Compound; Case; Method; C-H distance in the transition state (breaking bond) [Å]; Magnitude of the transition state's imaginary frequency (rigid slab) [cm-1]; Net Bader charge on the adsorbate in the transition state [e]; Zero-point correction to the forward barrier [eV]
elementary step cyclo[C(CH2CH3)CH2CH2CH2CH2CH]* → cyclo[C(CH2CH3)CH2CH2CH2CHCH]* + H* on the Mo(321) surface; -; rev-vdW-DF2; 1.53; 953; -0.79; -0.15
the reaction CH4* → CH3* + H* on Ru(0001) precovered with 6.9 CH3 per nm²; 1.02 nm² cell; rev-vdW-DF2; 1.52; 968; -0.20; -0.12